1. gas-phase silylation Mo(CH2CHCH2)Cp(CO)2 + SiH4 → Mo(CH2CHCH2)(SiH3)(CO)2 + CpH: transition-state theory with Eckart tunneling on ωB97M-V//ωB97X-D3(BJ) (remark: not checked against measurements) log10 of the reaction probability per collision (100 °C, high-pressure limit) -37.5, log10 of the reaction probability per collision (200 °C, high-pressure limit) -30.4, log10 of the reaction probability per collision (300 °C, high-pressure limit) -25.7, log10 of the reaction probability per collision (400 °C, high-pressure limit) -22.4
2. gas-phase ligand-exchange reaction MoCl5 + Zn(C2H5)2 → Mo(C2H5)Cl4 + Zn(C2H5)Cl: transition-state theory with Eckart tunneling on ωB97M-V//ωB97X-D3(BJ) (remark: not checked against measurements; overstated, as the saddle lies below the reactants) log10 of the reaction probability per collision (100 °C, high-pressure limit) -4.0, log10 of the reaction probability per collision (200 °C, high-pressure limit) -4.6, log10 of the reaction probability per collision (300 °C, high-pressure limit) -4.9, log10 of the reaction probability per collision (400 °C, high-pressure limit) -5.2
3. amorphous HfO2 with 6.7 OH per nm², reaction O-H* + Hf(OtBu)4 → O-Hf(OtBu)3* + tBuOH (Hf(OtBu)4 = tetrakis(tert-butoxo)hafnium) at a full inhibitor layer of bis(dimethylamino)dimethylsilane (bound by SiMe2(NMe2)2 + H* → SiC4H12N* + C2H7N; 1.7 per nm²), 1.19 nm² cell, gas at 10 Pa: transition-state theory on HSE06-D3(BJ)//r2SCAN+rVV10 (remark: not checked against measurements; a higher saddle may lie on the way; a surface atom is drawn up, over an unknown barrier; an unconfirmed saddle; one patch of a glass that a learned potential made; with estimated vibrations) log10 of the reaction probability per collision (250 °C) -13.6
4. bare TiN(100), reaction [C2H5O]* + Ru(EtCp)2 → EtCp* + [C2H5O]Ru(EtCp) (Ru(EtCp)2 = bis(ethylcyclopentadienyl)ruthenium) at a full inhibitor layer of ethanol (bound by EtOH → C2H5O* + ½ H2; 6.7 per nm²), less one molecule per cell,, 1.78 nm² cell, gas at 10 Pa: transition-state theory on r2SCAN+rVV10 (remark: not checked against measurements; a lower path may exist; from a constrained structure, not a true saddle; with estimated vibrations) log10 of the reaction probability per collision (250 °C) -54.1
5. protolysis reaction MoCl4(g) + (CH3)3CNH2(g) → Mo((CH3)3CNH)Cl3(g) + HCl(g): transition-state theory with Eckart tunneling on ωB97M-V//ωB97X-D3(BJ) (remark: this method missed its lab check on rates) log10 of the reaction probability per collision (100 °C, high-pressure limit) -9.8, log10 of the reaction probability per collision (200 °C, high-pressure limit) -8.9, log10 of the reaction probability per collision (300 °C, high-pressure limit) -8.2, log10 of the reaction probability per collision (400 °C, high-pressure limit) -7.7
6. gas-phase ligand-exchange reaction RhCl(CO)2 + AlH(CH3)2 → RhH(CO)2 + Al(CH3)2Cl: transition-state theory with Eckart tunneling on ωB97M-V//ωB97X-D3(BJ) (remark: not checked against measurements; in ωB97M-V at 300 °C it's limited by collisions, so only an upper bound; overstated, as the saddle lies below the reactants; the pair may be trapped as a complex) log10 of the reaction probability per collision (100 °C, high-pressure limit) 0.0, log10 of the reaction probability per collision (200 °C, high-pressure limit) 0.0, log10 of the reaction probability per collision (300 °C, high-pressure limit) 0.0, log10 of the reaction probability per collision (400 °C, high-pressure limit) 0.0
7. non-crystalline SiO2 with 4.1 surface OH groups per square nanometer, reaction O-H* + MoCl5 → O-MoCl4* + HCl at a full inhibitor layer of tris(dimethylamino)(methyl)silane (bound by SiMe(NMe2)3 + H* → SiC5H15N2* + C2H7N; 1.4 per nm²), supercell area 1.45 nm², p_gas = 10 Pa: transition-state theory on r2SCAN+rVV10 (remark: not checked against measurements; from a constrained structure, not a true saddle; one patch of a glass that a learned potential made; the slab has a lower form; with estimated vibrations) log10 of the reaction probability per collision (400 °C) -3.6
8. non-crystalline Al2O3 with 7.2 surface OH groups per square nanometer, reaction [C6H6N]* + Mo(C6H6)2 → [C6H6N]Mo(C6H6)* + C6H6 at a full inhibitor layer of aniline (bound by aniline + OH* → C6H6N* + H2O; 4.5 per nm²), less one molecule per cell,, supercell area 1.11 nm², p_gas = 10 Pa: transition-state theory on optB88-vdW//r2SCAN+rVV10 (remark: not checked against measurements; a structure isn't fully relaxed; from a constrained structure, not a true saddle; one patch of a glass that a learned potential made; the slab has a lower form; the true top may be higher; with estimated vibrations) log10 of the reaction probability per collision (250 °C) -18.7
9. wurtzite CoO(0001) with 5.7 bridging OH per nm² (a model of native cobalt oxide), reaction OH* + AcOH → OAc* + H2O (AcOH = acetic acid), supercell area 1.40 nm², p_gas = 10 Pa: transition-state theory on optB88-vdW//r2SCAN+rVV10 (remark: r2SCAN+rVV10 missed its lab check on sticking probabilities; an upper limit; no saddle was found; this method nearly closes the oxide's gap; with estimated vibrations) log10 of the reaction probability per collision (250 °C) 0.0
10. addition channel of the gas-phase CrO2Cl2 + H2 reaction leading to Cr(OH)2Cl2: transition-state theory with Eckart tunneling on ωB97M-V//ωB97X-D3(BJ) (remark: not checked against measurements; needs a change of spin, so may be far slower; may be far slower at low pressure; a path in another spin may be far faster) log10 of the reaction probability per collision (100 °C, singlet path, high-pressure limit) -20.9, log10 of the reaction probability per collision (200 °C, singlet path, high-pressure limit) -17.7, log10 of the reaction probability per collision (300 °C, singlet path, high-pressure limit) -15.4, log10 of the reaction probability per collision (400 °C, singlet path, high-pressure limit) -13.7
11. the gas-phase reaction Si(CH3)3(OCH3) + Si(NH2)(OSiH3)3 → Si(CH3)3(NH2) + Si(OCH3)(OSiH3)3, second reactant: a molecular model of an amino group on oxide; surface modeled: silicon oxynitride: transition-state theory with Eckart tunneling on ωB97M-V//ωB97X-D3(BJ) (remark: not checked against measurements) log10 of the reaction probability per collision (100 °C, high-pressure limit) -20.9, log10 of the reaction probability per collision (200 °C, high-pressure limit) -18.5, log10 of the reaction probability per collision (300 °C, high-pressure limit) -16.9, log10 of the reaction probability per collision (400 °C, high-pressure limit) -15.7
12. protolysis reaction Zn(C2H5)2(g) + (CH3)2NNH2(g) → Zn(CH3N(CH3)NH)(C2H5)(g) + C2H6(g): transition-state theory with Eckart tunneling on ωB97M-V//ωB97X-D3(BJ) (remark: this method missed its lab check on rates) log10 of the reaction probability per collision (100 °C, high-pressure limit) -18.0, log10 of the reaction probability per collision (200 °C, high-pressure limit) -15.7, log10 of the reaction probability per collision (300 °C, high-pressure limit) -14.1, log10 of the reaction probability per collision (400 °C, high-pressure limit) -12.9
13. the gas-phase protolysis In(CH3)3 + CH3OH → In(CH3O)(CH3)2 + CH4: transition-state theory with Eckart tunneling on ωB97M-V//ωB97X-D3(BJ) (remark: this method missed its lab check on rates) log10 of the reaction probability per collision (100 °C, high-pressure limit) -9.7, log10 of the reaction probability per collision (200 °C, high-pressure limit) -8.8, log10 of the reaction probability per collision (300 °C, high-pressure limit) -8.2, log10 of the reaction probability per collision (400 °C, high-pressure limit) -7.7
14. addition channel of the gas-phase MoO2F2 + H2O reaction leading to MoO(OH)2F2: transition-state theory with Eckart tunneling on ωB97M-V//ωB97X-D3(BJ) (remark: not checked against measurements; may be far slower at low pressure) log10 of the reaction probability per collision (100 °C, high-pressure limit) -12.4, log10 of the reaction probability per collision (200 °C, high-pressure limit) -10.9, log10 of the reaction probability per collision (300 °C, high-pressure limit) -9.8, log10 of the reaction probability per collision (400 °C, high-pressure limit) -9.0
15. hydroxylated m-ZrO2(-111) with 4.5 bridging OH/nm², reaction OH* + AcOH → OAc* + H2O (AcOH = acetic acid), supercell area 1.33 nm², p_gas = 10 Pa: transition-state theory on optB88-vdW//r2SCAN+rVV10 (remark: r2SCAN+rVV10 missed its lab check on sticking probabilities; an upper limit; no saddle was found) log10 of the reaction probability per collision (250 °C) 0.0
16. Ru(0001) (clean surface), reaction SiH(NMe2)3 → Si(NMe2)3* + H* (SiH(NMe2)3 = tris(dimethylamino)silane), supercell area 1.01 nm², p_gas = 10 Pa: transition-state theory on r2SCAN+rVV10 (remark: this method missed its lab check on sticking probabilities; an upper limit; no saddle was found) log10 of the reaction probability per collision (250 °C) 0.0
17. gas-phase reaction Ru(tmm)(CO)2 + HOSiH2OSiH2OH → RuH(OSiH2OSiH2OH)(tmm)(CO)2, second reactant: a molecular model of a pair of neighbouring silanols; surface modeled: silica; tmm: trimethylenemethane: transition-state theory with Eckart tunneling on ωB97M-V//ωB97X-D3(BJ) (remark: not checked against measurements; in ωB97M-V at 300 °C it's limited by the product's own Gibbs energy, so only an upper bound; the pair has a much lower bound form, so the molecule may stay on the site instead; the new group bends back onto the metal, which a surface may not allow; a proton relay through the neighboring OH wasn't searched, and can be far lower; a species has a lower, rearranged form; needs a change of spin, so may be far slower; a species is a high-lying triplet, not what would really form) log10 of the reaction probability per collision (100 °C, singlet path, high-pressure limit) -23.2, log10 of the reaction probability per collision (200 °C, singlet path, high-pressure limit) -19.5, log10 of the reaction probability per collision (300 °C, singlet path, high-pressure limit) -17.1, log10 of the reaction probability per collision (400 °C, singlet path, high-pressure limit) -15.3
18. non-crystalline Ta2O5 with 4.7 surface OH groups per square nanometer, reaction O-H* + MoO2Br2 → O-MoO2Br* + HBr, supercell area 1.27 nm², p_gas = 10 Pa: transition-state theory on HSE06-D3(BJ)//r2SCAN+rVV10 (remark: r2SCAN+rVV10 missed its lab check on sticking probabilities; a lower path may exist; one patch of a glass that a learned potential made; the slab has a lower form; with estimated vibrations) log10 of the reaction probability per collision (250 °C) 0.0
19. the gas-phase oxidative addition MoCp(CO)(NO) + H2 → MoH2Cp(CO)(NO): transition-state theory with Eckart tunneling on ωB97M-V//ωB97X-D3(BJ) (ωB97X-V for some structures) (remark: this method missed its lab check on rates; needs a change of spin, so may be far slower; may be far slower at low pressure; the pair may be trapped as a complex; a path in another spin may be far faster) log10 of the reaction probability per collision (100 °C, quintet path, high-pressure limit) -24.9, log10 of the reaction probability per collision (200 °C, quintet path, high-pressure limit) -20.0, log10 of the reaction probability per collision (300 °C, quintet path, high-pressure limit) -16.9, log10 of the reaction probability per collision (400 °C, quintet path, high-pressure limit) -14.7
20. bare Mo(110), reaction MoCl5 → MoCl4* + Cl* at a full inhibitor layer of butyl(dimethylamino)dimethylsilane (bound by SiMe2(nBu)(NMe2) → SiC8H20N* + ½ H2; 2.0 per nm²), 1.54 nm² cell, gas at 10 Pa: transition-state theory on rev-vdW-DF2//r2SCAN+rVV10 (remark: not checked against measurements; an upper limit; the inhibitors move aside, over an unknown barrier; with estimated vibrations) log10 of the reaction probability per collision (400 °C) 0.0
21. addition channel of the gas-phase MoO2Cl2 + NH3 reaction leading to MoO(NH2)(OH)Cl2: transition-state theory with Eckart tunneling on ωB97M-V//ωB97X-D3(BJ) (remark: not checked against measurements; may be far slower at low pressure) log10 of the reaction probability per collision (100 °C, high-pressure limit) -18.4, log10 of the reaction probability per collision (200 °C, high-pressure limit) -15.5, log10 of the reaction probability per collision (300 °C, high-pressure limit) -13.6, log10 of the reaction probability per collision (400 °C, high-pressure limit) -12.2
22. gas-phase protolysis Mo(CH2CHCH2)Cp(CO)2 + HCl → Mo(CH2CHCH2)Cl(CO)2 + CpH: transition-state theory with Eckart tunneling on ωB97M-V//ωB97X-D3(BJ) (remark: this method missed its lab check on rates) log10 of the reaction probability per collision (100 °C, high-pressure limit) -22.4, log10 of the reaction probability per collision (200 °C, high-pressure limit) -18.6, log10 of the reaction probability per collision (300 °C, high-pressure limit) -16.0, log10 of the reaction probability per collision (400 °C, high-pressure limit) -14.2
23. the gas-phase protolysis SiHCl3 + CH3OH → SiCl3OCH3 + H2: transition-state theory with Eckart tunneling on ωB97M-V//ωB97X-D3(BJ) (remark: this method missed its lab check on rates) log10 of the reaction probability per collision (100 °C, high-pressure limit) -20.7, log10 of the reaction probability per collision (200 °C, high-pressure limit) -17.6, log10 of the reaction probability per collision (300 °C, high-pressure limit) -15.4, log10 of the reaction probability per collision (400 °C, high-pressure limit) -13.9
24. gas-phase ligand exchange RhCp(CO)2 + AlCl3 → RhCl(CO)2 + AlCpCl2: transition-state theory with Eckart tunneling on ωB97M-V//ωB97X-D3(BJ) (remark: not checked against measurements; in ωB97M-V at 300 °C it's limited by the products' separation, so only an upper bound) log10 of the reaction probability per collision (100 °C, high-pressure limit) -19.6, log10 of the reaction probability per collision (200 °C, high-pressure limit) -15.1, log10 of the reaction probability per collision (300 °C, high-pressure limit) -12.3, log10 of the reaction probability per collision (400 °C, high-pressure limit) -10.3
25. amorphous Si3N4 film surface with NH2 and NH site densities of 4.3 and 4.3 nm⁻², respectively, reaction N-H* + MoO2(acac)2 → N-MoO2(acac)* + Hacac (MoO2(acac)2 = bis(acetylacetonato)dioxomolybdenum) at a full inhibitor layer of acetylacetone (enol) (bound by Hacac + NH2* → C5H7O2* + NH3; 3.4 per nm²), supercell area 1.16 nm², p_gas = 10 Pa: transition-state theory on HSE06-D3(BJ)//r2SCAN+rVV10 (remark: not checked against measurements; from a constrained structure, not a true saddle; its edge-sharing tetrahedra may be unusually reactive; one patch of a glass that a learned potential made; the slab has a lower form; with estimated vibrations) log10 of the reaction probability per collision (250 °C) -44.4
26. gas-phase reaction TaBr5 + HCOOH → Ta(HCOO)Br4 + HBr: transition-state theory with Eckart tunneling on ωB97M-V//ωB97X-D3(BJ) (remark: this method missed its lab check on rates; overstated, as the saddle lies below the reactants; another path may be far faster) log10 of the reaction probability per collision (100 °C, high-pressure limit) -3.6, log10 of the reaction probability per collision (200 °C, high-pressure limit) -3.9, log10 of the reaction probability per collision (300 °C, high-pressure limit) -4.0, log10 of the reaction probability per collision (400 °C, high-pressure limit) -4.0
27. gas-phase ligand-exchange reaction SiHCl3 + SiH2Cl2 → SiCl4 + SiH3Cl: transition-state theory with Eckart tunneling on ωB97M-V//ωB97X-D3(BJ) (remark: not checked against measurements) log10 of the reaction probability per collision (100 °C, high-pressure limit) -31.6, log10 of the reaction probability per collision (200 °C, high-pressure limit) -26.1, log10 of the reaction probability per collision (300 °C, high-pressure limit) -22.5, log10 of the reaction probability per collision (400 °C, high-pressure limit) -19.9
28. bimolecular oxidative-addition reaction between Ni(PF3)3(g) and NH3(g) producing NiH(NH2)(PF3)3(g): transition-state theory with Eckart tunneling on ωB97M-V//ωB97X-D3(BJ) (remark: this method missed its lab check on rates; needs a change of spin, so may be far slower; may be far slower at low pressure; a path in another spin may be far faster) log10 of the reaction probability per collision (100 °C, triplet path, high-pressure limit) -41.0, log10 of the reaction probability per collision (200 °C, triplet path, high-pressure limit) -33.1, log10 of the reaction probability per collision (300 °C, triplet path, high-pressure limit) -27.9, log10 of the reaction probability per collision (400 °C, triplet path, high-pressure limit) -24.2
29. the gas-phase abstraction Ru(dmbd)(CO)3 + CH3 → Ru(CH3C(CH2)C(CH2)CH2)(CO)3 + CH4, dmbd: 2,3-dimethylbutadiene: transition-state theory with Eckart tunneling on ωB97M-V//ωB97X-D3(BJ) (remark: not checked against measurements) log10 of the reaction probability per collision (100 °C, high-pressure limit) -9.5, log10 of the reaction probability per collision (200 °C, high-pressure limit) -8.6, log10 of the reaction probability per collision (300 °C, high-pressure limit) -7.9, log10 of the reaction probability per collision (400 °C, high-pressure limit) -7.4
30. gas-phase oxidative addition NbCp(CO)3 + NH3 → NbH(NH2)Cp(CO)3: transition-state theory with Eckart tunneling on ωB97M-V//ωB97X-D3(BJ) (remark: this method missed its lab check on rates; may be far slower at low pressure) log10 of the reaction probability per collision (100 °C, high-pressure limit) -9.2, log10 of the reaction probability per collision (200 °C, high-pressure limit) -8.3, log10 of the reaction probability per collision (300 °C, high-pressure limit) -7.7, log10 of the reaction probability per collision (400 °C, high-pressure limit) -7.2
31. gas-phase ligand exchange Ru(Me-amd)2(CO)2 + BH3 → RuH(Me-amd)(CO)2 + BH2N(C(CH3)(NCH3))(CH3), Me-amd: N,N'-dimethylacetamidinate: transition-state theory with Eckart tunneling on ωB97M-V//ωB97X-D3(BJ) (remark: not checked against measurements; in ωB97M-V at 300 °C it's limited by collisions, so only an upper bound; overstated, as the saddle lies below the reactants; the pair may be trapped as a complex) log10 of the reaction probability per collision (100 °C, high-pressure limit) 0.0, log10 of the reaction probability per collision (200 °C, high-pressure limit) 0.0, log10 of the reaction probability per collision (300 °C, high-pressure limit) -0.1, log10 of the reaction probability per collision (400 °C, high-pressure limit) -0.4
32. gas-phase reaction HfCpCl3 + cyclo[CH2SiH2CH2SiH2] → Hf(CH2SiH2CH2SiH2Cl)CpCl2, second reactant: a molecular model of a carbosilane ring of two Si; surface modeled: a low-k organosilicate: transition-state theory with Eckart tunneling on ωB97M-V//ωB97X-D3(BJ) (remark: not checked against measurements; another of the model's groups binds in the highest saddle, which may lie too low) log10 of the reaction probability per collision (100 °C, high-pressure limit) -24.1, log10 of the reaction probability per collision (200 °C, high-pressure limit) -20.4, log10 of the reaction probability per collision (300 °C, high-pressure limit) -18.1, log10 of the reaction probability per collision (400 °C, high-pressure limit) -16.4